Q: What does DFT-r2SCAN give for Ag3In in I4/mmm?
A: The unscreened free-electron (Drude) plasma energy is 8.66 eV, the plasmonic figure of merit −ε′/ε″ at 633 nm is 1.5, the solar absorptance αs (opaque) is 18 %, the daylight transmittance of a 10 nm film is 32 %, the width of the photon-energy range with hyperbolic dispersion is 0.00 eV and the average interband contribution to Im(ε) in the 800–2500 nm range is 16.